Computed values

NaUP3O11 (space group P2_1/c, no. 14); DFT-r2SCAN; average volume per atom: 14.0 A^3/atom